We ran HISS on KScSe2 (R-3m, No. 166) and found that its theoretical E_gap is 2.76 eV.
When the (10-10) facet of NaICl2 (P63/mmc, No. 194) (7.6 Å film) is calculated with PBEsol, the theoretical E_gap is 1.48 eV.
We ran GAM on Zr3Mn2Zn (P4/mmm) and found that its electronic density of states near the Fermi level (within about 0.2 eV) is 1.140 states/eV per atom.
When ordered Sr0.5Ca1.5Zn (P4mm, No. 99) is calculated with BLYP, the electronic density of states near the Fermi level (within about 0.2 eV) is 0.728 states/eV per atom.
When neutral Va_Ta (next to 2 As and 4 P) in Ta2Nb4As3P3 (Cm, No. 8) (36-atom cell, from the pure elements) is calculated with PET-OMat-S (machine-learned potential), the defect formation energy is 2.94 eV.
We ran HSE06 on HfZr3W4Ag4 (I4mm) (remark: doubtful: it includes the strain energy of another functional's geometry) and found that its mixing enthalpy with respect to P4/nmm HfWAg and P4/nmm ZrWAg is 0.903 meV atom⁻¹.
We ran HSE06 on neutral In_i in La3Pt2NiIn3 (P31m, No. 157) (27-atom cell) (remark: doubtful: the average over energy may be far from the value at the Fermi level itself, and can even change the other way) and found that its electronic density of states near the Fermi level (within about 0.4 eV) is 0.452 states/eV per atom.
When neutral Se_Te in Cu2HgSnSe2Te2 (Fmm2, No. 42) (32-atom cell) is calculated with r²SCAN, the electronic density of states near the Fermi level (within about 0.4 eV) is 0.149 states/eV per atom.
We ran PBEsol on Br_I (2-fold site) in a sheet of ScOI (12.5% Br) (remark: doubtful) and found that its electron affinity is 3.80 eV.
When a neutral As vacancy (8-fold site) in Ti2SiAs3 (P-4m2) (48-atom cell) is calculated with OFR2, the electronic density of states near the Fermi level (within about 0.4 eV) is 0.363 states/eV per atom.
When Bi_Hf in HfNi2Si2 (I4/mmm, No. 139) (1 in 5) is calculated with r2SCAN+SOC (remark: doubtful: it includes the strain energy of another functional's geometry), the substitution energy is 5.03 eV.
When Ca_Sr in SrCuAl2 (R-3m, No. 166) (1 in 8) is calculated with MACE-MPA-0 (machine-learned potential), the substitution energy is 0.06 eV.
When Co_Pd (12-fold site) in La3Pd5Si (C2/m, No. 12) (1 in 20) is calculated with PBEsol, the electronic density of states near the Fermi level (within about 0.4 eV) is 0.571 states/eV per atom, the electron spin polarization in an energy window around EF is -2.84 %, the net spin magnetization integrated over the cell is 0.326 μB and the highest spin moment of any atom is 0.388 μB.
When ZrMo3C2N2 (C2/m, No. 12) is calculated with HSE06 (remark: doubtful: it includes the strain energy of another functional's geometry), the formation energy is -0.39 eV atom⁻¹.
We ran r2SCAN-L on SrRh4P3 (P4/mmm, No. 123) and found that its electronic density of states near the Fermi level (within about 0.4 eV) is 0.389 states/eV per atom.
We ran r²SCAN on a two-dimensional crystal of AlSe and found that its electron affinity is 3.12 eV.